First-principles data

formula	space group	method	vibrational frequency with the highest IR intensity [1/cm]	band strength A of the most intense IR absorption [km/mol]	total infrared intensity [km/mol]	highest infrared-active longitudinal optical mode frequency [1/cm]
NiSrTeO<sub>6</sub>	P312	r2SCAN+U	527	2457	4574	718
BaLaCuO3	Cmcm	DFT (r2SCAN)	320	804	3710	710
PdMg<sub>2</sub>O<sub>4</sub>	Cmmm	DFT (r2SCAN)	539	1283	3645	681
Al<sub>2</sub>MgTeO<sub>6</sub>	C2/c	DFT (r2SCAN)	401	1146	8109	964